Calculated properties

Task: estimate the PBEsol result for Pb2Ni3Pt3 (space group P-4m2, #115).
Answer: atomic volume 15.1 Å³/atom